Relaxed structures from a DFT study of Zr on Si's site at the perfect 60° dislocation in Si (Fd-3m)

They can include metastable forms and reference structures, such as a clean host or a free molecule. Learned potentials proposed many of the starting structures, and made any amorphous part.

The defect in the dipole's cell (Si575Zr), relaxed in r2SCAN:
576
Lattice="18.2425 -18.9558 -1.0481 21.6862 18.9558 0.6063 0 0 15.3992" pbc="T T T"
Si 23.812 -0.433 -0.186
Si 25.953 0.384 -0.247
Si 17.626 -2.763 -0.062
Si 19.821 -16.201 0.015
Si 22.107 -15.403 0.026
Si 15.477 -3.599 0.008
Si 22.104 -3.567 -0.033
Si 24.32 -2.763 -0.012
Si 15.476 -15.433 0.071
Si 15.637 -13.083 0.139
Si 22.274 -13.035 0.075
Si 17.842 -12.252 0.093
Si 24.548 -12.272 0.114
Si 17.89 -9.893 0.11
Si 24.595 -9.877 0.111
Si 20.101 -9.089 0.085
Si 13.499 -6.836 0.148
Si 20.048 -6.725 0.053
Si 26.844 -6.651 0.124
Si 15.641 -5.952 0.089
Si 22.26 -5.932 0.051
Si 29.104 -3.29 0.135
Si 11.298 -3.18 0.145
Si 13.54 -9.154 0.178
Si 26.851 -9.076 0.17
Si 29.094 -5.748 0.186
Si 11.341 -9.887 0.346
Si 10.891 -0.932 0.332
Si 31.544 -2.607 0.378
Si 9.129 -6.145 0.483
Si 38.792 -0.425 0.521
Si 32.215 -0.285 0.476
Si 34.5 0.397 0.548
Si 6.914 -6.787 0.602
Si 9.143 -3.858 0.589
Si 34.943 2.733 0.732
Si 4.989 -2.746 0.758
Si 30.811 3.831 0.896
Si 33.029 6.762 0.888
Si 5.433 -0.411 0.973
Si 7.708 0.31 1.041
Si 1.143 0.412 0.979
Si 30.815 6.119 1.017
Si 8.4 2.619 1.136
Si 28.602 9.861 1.136
Si 10.842 3.29 1.342
Si 10.842 5.744 1.297
Si 26.46 6.778 1.298
Si 13.087 9.062 1.316
Si 26.41 9.108 1.283
Si 24.301 13.067 1.347
Si 28.684 3.102 1.376
Si 24.487 3.562 1.439
Si 17.678 5.911 1.428
Si 24.31 5.918 1.368
Si 13.094 6.636 1.359
Si 19.89 6.708 1.422
Si 19.837 9.071 1.398
Si 15.343 9.865 1.375
Si 22.049 9.875 1.37
Si 22.096 12.235 1.395
Si 15.388 12.261 1.378
Si 17.663 13.023 1.417
Si 24.456 15.419 1.421
Si 15.623 2.724 1.491
Si 22.325 2.741 1.517
Si 17.831 3.546 1.506
Si 17.829 15.392 1.47
Si 20.115 16.188 1.481
Si 13.973 -0.459 1.674
Si 20.533 -0.418 1.716
Si 16.111 0.387 1.659
Si 22.711 0.399 1.727
Si 29.232 0.8 1.673
Si 27.242 -0.324 1.793
Si 18.755 -3.57 1.88
Si 25.549 -3.508 1.95
Si 14.376 -2.809 1.927
Si 20.94 -2.765 1.868
Si 16.518 -16.238 1.975
Si 18.756 -15.401 1.952
Si 18.93 -13.041 2.007
Si 21.169 -12.24 2.001
Si 21.22 -9.873 2.009
Si 16.8 -9.096 2.041
Si 23.458 -9.084 2.025
Si 16.739 -6.743 2.015
Si 23.421 -6.705 1.988
Si 18.923 -5.929 1.97
Si 25.657 -5.891 2.027
Si 12.364 -3.908 2.048
Si 27.802 -2.64 2.014
Si 14.591 -12.255 2.075
Si 14.617 -9.92 2.1
Si 27.976 -9.922 2.113
Si 30.231 -6.615 2.137
Si 12.436 -6.19 2.125
Si 10.239 -9.164 2.308
Si 32.521 -5.877 2.255
Si 32.647 -3.49 2.296
Si 10.23 -6.863 2.369
Si 34.993 -2.761 2.362
Si 5.865 -5.965 2.549
Si 8.123 -2.952 2.549
Si 35.514 -0.432 2.46
Si 37.778 0.378 2.471
Si 31.391 0.692 2.458
Si 5.937 -3.638 2.65
Si 33.991 3.631 2.686
Si 10.843 -0.899 2.776
Si 31.789 2.971 2.786
Si 34.074 5.957 2.786
Si 2.187 -0.397 2.904
Si 4.476 0.405 2.941
Si 8.565 -0.67 2.962
Si 4.953 2.742 2.998
Si 29.718 6.831 2.98
Si 29.699 9.133 3.037
Si 7.3 3.464 3.063
Si 7.421 5.856 3.096
Si 27.554 6.041 3.225
Si 9.71 6.598 3.199
Si 11.964 9.905 3.222
Si 25.316 9.92 3.203
Si 25.347 12.251 3.249
Si 12.148 2.624 3.321
Si 14.286 5.877 3.303
Si 21.012 5.913 3.348
Si 16.52 6.693 3.34
Si 23.2 6.717 3.296
Si 16.481 9.073 3.308
Si 23.141 9.074 3.282
Si 18.72 9.861 3.322
Si 18.771 12.229 3.338
Si 21.012 13.029 3.331
Si 18.998 2.747 3.448
Si 25.554 2.78 3.397
Si 14.395 3.494 3.38
Si 21.184 3.555 3.426
Si 27.633 3.715 3.357
Si 21.188 15.39 3.394
Si 23.43 16.223 3.373
Si 12.686 0.305 3.501
Si 17.218 -0.425 3.626
Si 19.382 0.399 3.614
Si 23.902 -0.403 3.68
Si 26.062 0.47 3.662
Si 22.107 -3.56 3.815
Si 17.634 -2.767 3.795
Si 24.322 -2.747 3.838
Si 19.824 -16.199 3.866
Si 15.48 -15.431 3.916
Si 22.105 -15.396 3.876
Si 22.274 -13.03 3.924
Si 17.847 -12.252 3.942
Si 20.103 -9.087 3.933
Si 20.05 -6.722 3.899
Si 15.642 -5.956 3.944
Si 22.263 -5.927 3.899
Si 15.488 -3.602 3.853
Si 11.221 -2.998 3.857
Si 15.639 -13.076 3.981
Si 24.547 -12.268 3.962
Si 17.892 -9.892 3.959
Si 24.595 -9.875 3.959
Si 26.851 -9.077 4.019
Si 26.844 -6.651 3.976
Si 29.099 -5.768 4.041
Si 29.097 -3.32 3.996
Si 13.547 -9.181 4.058
Si 13.514 -6.871 4.052
Si 11.341 -9.901 4.201
Si 31.533 -2.652 4.221
Si 9.137 -6.096 4.32
Si 6.922 -6.752 4.444
Si 9.136 -3.797 4.413
Si 38.81 -0.433 4.384
Si 32.185 -0.341 4.36
Si 34.484 0.399 4.39
Si 5.013 -2.748 4.623
Si 34.941 2.738 4.582
Si 33.022 6.747 4.743
Si 1.136 0.416 4.829
Si 30.81 3.795 4.78
Si 5.531 -0.422 4.864
Si 30.807 6.091 4.867
Si 7.877 0.289 4.979
Si 8.433 2.625 4.997
Si 28.6 9.896 4.981
Si 26.423 6.862 5.107
Si 26.394 9.172 5.113
Si 10.857 3.297 5.201
Si 10.849 5.747 5.152
Si 24.297 5.94 5.222
Si 13.099 6.637 5.21
Si 13.09 9.062 5.167
Si 19.836 9.073 5.246
Si 15.346 9.86 5.229
Si 22.049 9.876 5.215
Si 22.097 12.238 5.244
Si 15.394 12.252 5.234
Si 24.306 13.065 5.198
Si 15.611 2.725 5.335
Si 28.725 2.975 5.295
Si 24.443 3.585 5.306
Si 17.673 5.909 5.277
Si 19.887 6.707 5.27
Si 17.667 13.015 5.27
Si 17.838 15.38 5.326
Si 24.47 15.419 5.28
Si 20.119 16.183 5.333
Si 22.296 2.751 5.369
Si 17.826 3.542 5.352
Si 13.838 -0.503 5.495
Si 16.002 0.376 5.491
Si 22.698 0.407 5.543
Si 20.538 -0.417 5.552
Si 18.759 -3.573 5.733
Si 20.941 -2.763 5.717
Si 27.251 -0.323 5.651
Si 16.521 -16.234 5.825
Si 18.759 -15.403 5.804
Si 23.417 -6.707 5.839
Si 18.93 -5.931 5.82
Si 12.291 -3.737 5.811
Si 25.54 -3.509 5.798
Si 14.378 -2.81 5.764
Si 18.931 -13.042 5.859
Si 14.6 -12.274 5.929
Si 21.169 -12.242 5.853
Si 21.219 -9.874 5.86
Si 16.804 -9.096 5.891
Si 23.457 -9.086 5.876
Si 16.747 -6.742 5.865
Si 12.388 -6.061 5.941
Si 25.652 -5.892 5.878
Si 27.789 -2.641 5.859
Si 14.633 -9.949 5.959
Si 27.976 -9.918 5.964
Si 30.233 -6.619 5.994
Si 10.242 -9.14 6.147
Si 32.523 -5.88 6.107
Si 10.222 -6.838 6.207
Si 32.648 -3.492 6.154
Si 34.995 -2.762 6.21
Si 35.503 -0.43 6.308
Si 37.776 0.381 6.319
Si 31.382 0.659 6.297
Si 5.881 -5.953 6.406
Si 8.186 -2.949 6.422
Si 29.093 0.883 6.397
Si 5.982 -3.624 6.514
Si 34.009 3.627 6.548
Si 31.821 2.947 6.645
Si 34.08 5.953 6.637
Si 2.164 -0.397 6.743
Si 4.435 0.415 6.755
Si 4.95 2.746 6.843
Si 29.709 6.86 6.81
Si 8.769 -0.725 6.919
Si 7.298 3.478 6.905
Si 7.419 5.865 6.942
Si 29.702 9.158 6.874
Si 27.503 6.184 7.029
Si 9.709 6.604 7.048
Si 27.568 3.901 7.079
Si 23.192 6.734 7.148
Si 23.14 9.088 7.134
Si 11.965 9.903 7.075
Si 25.317 9.931 7.062
Si 25.358 12.262 7.105
Si 12.154 2.594 7.181
Si 25.56 2.794 7.226
Si 14.396 3.485 7.234
Si 14.285 5.87 7.157
Si 21.009 5.918 7.199
Si 16.52 6.688 7.193
Si 16.481 9.068 7.162
Si 18.72 9.857 7.175
Si 18.77 12.225 7.194
Si 21.01 13.024 7.183
Si 21.18 15.385 7.248
Si 23.418 16.219 7.22
Si 18.987 2.748 7.299
Si 21.168 3.559 7.279
Si 17.203 -0.422 7.438
Si 12.753 0.28 7.426
Si 19.373 0.398 7.438
Si 23.814 -0.402 7.502
Si 25.954 0.442 7.469
Si 17.624 -2.762 7.637
Si 19.822 -16.203 7.722
Si 22.108 -15.404 7.73
Si 22.26 -5.927 7.75
Si 15.476 -3.598 7.707
Si 22.104 -3.561 7.664
Si 24.311 -2.738 7.683
Si 15.492 -15.434 7.773
Si 15.642 -13.082 7.84
Si 22.274 -13.036 7.777
Si 17.846 -12.251 7.793
Si 24.548 -12.272 7.815
Si 17.892 -9.892 7.81
Si 24.595 -9.877 7.811
Si 20.102 -9.087 7.784
Si 13.501 -6.831 7.846
Si 20.049 -6.724 7.752
Si 26.843 -6.649 7.826
Si 15.642 -5.95 7.788
Si 29.096 -3.305 7.843
Si 11.3 -3.176 7.844
Si 13.544 -9.148 7.877
Si 26.851 -9.076 7.87
Si 29.096 -5.759 7.89
Si 11.344 -9.875 8.043
Si 10.892 -0.928 8.033
Si 31.537 -2.633 8.071
Si 9.13 -6.137 8.182
Si 32.215 -0.322 8.22
Si 6.914 -6.775 8.302
Si 9.145 -3.853 8.289
Si 38.793 -0.427 8.25
Si 34.497 0.396 8.252
Si 34.963 2.73 8.435
Si 4.99 -2.748 8.459
Si 30.799 3.857 8.591
Si 33.031 6.776 8.582
Si 5.435 -0.412 8.675
Si 7.709 0.309 8.742
Si 1.144 0.409 8.694
Si 30.815 6.141 8.693
Si 8.401 2.618 8.836
Si 28.596 9.877 8.834
Si 29.035 0.937 8.857
Si 28.633 3.192 8.977
Si 10.843 3.289 9.042
Si 10.843 5.742 8.997
Si 26.413 6.864 8.979
Si 13.089 9.058 9.018
Si 26.387 9.171 8.98
Si 24.44 3.589 9.135
Si 17.678 5.913 9.13
Si 24.289 5.943 9.069
Si 13.096 6.633 9.06
Si 19.89 6.709 9.124
Si 19.838 9.072 9.1
Si 15.345 9.861 9.081
Si 22.049 9.877 9.07
Si 22.097 12.236 9.097
Si 15.391 12.256 9.091
Si 17.665 13.019 9.125
Si 24.303 13.064 9.05
Si 24.458 15.416 9.124
Si 15.624 2.726 9.193
Si 22.293 2.752 9.215
Si 17.832 3.547 9.209
Si 17.829 15.388 9.187
Si 20.116 16.186 9.19
Si 13.975 -0.457 9.376
Si 20.507 -0.418 9.403
Si 27.172 -0.295 9.412
Si 16.113 0.389 9.361
Si 22.67 0.407 9.397
Si 18.753 -3.571 9.579
Si 25.541 -3.496 9.642
Si 14.378 -2.806 9.627
Si 20.935 -2.762 9.565
Si 16.51 -16.24 9.688
Si 18.75 -15.403 9.657
Si 18.927 -13.042 9.709
Si 21.166 -12.241 9.702
Si 21.219 -9.873 9.71
Si 16.797 -9.099 9.739
Si 23.457 -9.083 9.725
Si 16.738 -6.746 9.714
Si 23.419 -6.702 9.687
Si 18.921 -5.931 9.668
Si 25.653 -5.883 9.726
Si 12.366 -3.904 9.748
Si 27.782 -2.606 9.696
Si 14.581 -12.262 9.771
Si 14.614 -9.925 9.798
Si 27.975 -9.923 9.814
Si 30.228 -6.62 9.842
Si 12.439 -6.186 9.824
Si 10.243 -9.154 10.005
Si 32.514 -5.87 9.961
Si 32.624 -3.479 10.016
Si 31.134 0.712 10.032
Si 10.233 -6.856 10.067
Si 34.973 -2.755 10.068
Si 35.45 -0.418 10.198
Si 37.738 0.381 10.186
Si 5.866 -5.964 10.254
Si 8.125 -2.952 10.25
Si 5.939 -3.637 10.352
Si 31.774 2.94 10.441
Si 33.974 3.613 10.37
Si 10.845 -0.898 10.478
Si 34.063 5.944 10.474
Si 2.194 -0.401 10.612
Si 4.481 0.404 10.645
Si 8.568 -0.67 10.662
Si 4.955 2.741 10.701
Si 29.723 6.848 10.662
Si 29.703 9.146 10.729
Si 7.301 3.463 10.764
Si 7.421 5.855 10.796
Si 27.585 3.846 10.939
Si 27.529 6.14 10.876
Si 9.71 6.598 10.899
Si 11.963 9.902 10.923
Si 25.313 9.929 10.924
Si 12.15 2.624 11.023
Si 14.287 5.876 11.006
Si 16.522 6.691 11.044
Si 23.195 6.728 11.003
Si 16.483 9.071 11.014
Si 23.139 9.082 10.988
Si 18.722 9.858 11.026
Si 18.774 12.226 11.044
Si 25.347 12.257 10.962
Si 21.015 13.026 11.035
Si 25.549 2.808 11.062
Si 14.397 3.493 11.082
Si 21.18 3.558 11.134
Si 21.011 5.916 11.055
Si 21.19 15.386 11.1
Si 23.434 16.217 11.078
Si 12.689 0.305 11.204
Si 18.997 2.748 11.156
Si 17.223 -0.423 11.33
Si 23.862 -0.396 11.329
Si 19.387 0.4 11.317
Si 26.002 0.477 11.287
Si 22.109 -3.558 11.511
Si 17.636 -2.766 11.495
Si 24.321 -2.737 11.535
Si 19.821 -16.199 11.568
Si 15.446 -15.437 11.618
Si 22.103 -15.397 11.576
Si 22.272 -13.031 11.624
Si 17.835 -12.256 11.642
Si 20.099 -9.089 11.633
Si 20.048 -6.724 11.598
Si 15.644 -5.955 11.644
Si 22.26 -5.926 11.597
Si 15.49 -3.601 11.553
Si 11.222 -2.998 11.558
Si 15.623 -13.083 11.68
Si 24.545 -12.269 11.661
Si 17.887 -9.895 11.658
Si 24.592 -9.877 11.659
Si 26.847 -9.078 11.717
Si 26.835 -6.654 11.675
Si 29.084 -5.765 11.734
Si 29.076 -3.317 11.68
Si 13.55 -9.178 11.756
Si 13.516 -6.869 11.751
Si 11.346 -9.898 11.896
Si 31.481 -2.605 11.919
Si 9.139 -6.097 12.021
Si 6.925 -6.757 12.147
Si 9.137 -3.798 12.114
Si 38.799 -0.431 12.082
Si 31.917 -0.241 12.064
Si 34.312 0.417 12.086
Si 5.016 -2.749 12.325
Si 34.896 2.731 12.286
Si 30.834 3.803 12.429
Si 33.03 6.753 12.434
Si 1.129 0.416 12.526
Si 30.822 6.093 12.537
Si 5.538 -0.424 12.565
Si 7.881 0.288 12.68
Si 8.434 2.625 12.697
Si 28.751 2.911 12.666
Si 28.606 9.89 12.683
Si 26.435 6.846 12.817
Si 26.403 9.162 12.831
Si 10.858 3.298 12.901
Si 10.849 5.748 12.852
Si 24.302 5.942 12.924
Si 13.099 6.637 12.911
Si 13.089 9.062 12.868
Si 15.344 9.864 12.929
Si 22.05 9.875 12.923
Si 22.099 12.235 12.95
Si 15.389 12.258 12.936
Si 24.309 13.061 12.911
Si 15.612 2.724 13.04
Si 24.463 3.589 12.99
Si 17.675 5.907 12.981
Si 19.889 6.705 12.977
Si 19.838 9.07 12.951
Si 17.664 13.018 12.97
Si 17.828 15.385 13.027
Si 24.474 15.416 12.986
Si 20.113 16.184 13.032
Si 22.312 2.753 13.072
Si 17.828 3.539 13.059
Si 13.841 -0.504 13.197
Si 27.16 -0.375 13.167
Si 16.007 0.375 13.195
Si 22.719 0.41 13.233
Si 20.553 -0.415 13.257
Si 18.762 -3.573 13.433
Si 20.946 -2.764 13.417
Si 16.502 -16.235 13.52
Si 18.746 -15.405 13.5
Si 23.41 -6.716 13.537
Si 18.93 -5.933 13.52
Si 12.291 -3.74 13.512
Si 25.539 -3.521 13.493
Si 14.378 -2.813 13.465
Si 27.77 -2.643 13.542
Si 18.923 -13.045 13.556
Si 14.581 -12.286 13.63
Si 21.163 -12.246 13.552
Si 21.214 -9.879 13.559
Si 16.798 -9.101 13.591
Si 23.451 -9.093 13.575
Si 16.746 -6.745 13.565
Si 12.388 -6.066 13.641
Si 25.641 -5.904 13.58
Si 14.625 -9.958 13.659
Si 27.975 -9.917 13.662
Si 30.227 -6.61 13.688
Si 10.245 -9.15 13.846
Si 32.514 -5.858 13.8
Si 32.627 -3.463 13.841
Si 10.222 -6.846 13.908
Si 34.977 -2.748 13.902
Si 35.445 -0.41 13.969
Si 37.738 0.384 13.999
Si 5.883 -5.959 14.108
Si 8.186 -2.951 14.123
Si 31.042 0.652 14.096
Si 5.983 -3.629 14.216
Si 31.744 2.89 14.329
Si 33.941 3.602 14.252
Si 34.058 5.931 14.335
Si 2.168 -0.395 14.435
Si 4.437 0.416 14.451
Si 4.952 2.747 14.54
Si 29.751 6.837 14.505
Si 8.768 -0.727 14.62
Zr 28.459 1.284 14.647
Si 7.299 3.479 14.603
Si 7.419 5.865 14.64
Si 29.705 9.141 14.574
Si 27.559 6.13 14.72
Si 9.709 6.605 14.747
Si 27.649 3.829 14.753
Si 23.145 9.08 14.839
Si 11.963 9.91 14.772
Si 25.328 9.909 14.78
Si 25.364 12.247 14.815
Si 12.152 2.592 14.881
Si 25.591 2.772 14.901
Si 14.393 3.484 14.935
Si 14.283 5.869 14.857
Si 21.018 5.912 14.904
Si 16.518 6.687 14.892
Si 23.203 6.726 14.854
Si 16.48 9.068 14.86
Si 18.718 9.857 14.874
Si 18.769 12.225 14.891
Si 21.008 13.025 14.882
Si 21.18 15.385 14.944
Si 23.417 16.223 14.917
Si 18.998 2.746 15.003
Si 21.184 3.552 14.985
Si 17.216 -0.422 15.142
Si 12.751 0.278 15.126
Si 19.392 0.398 15.146
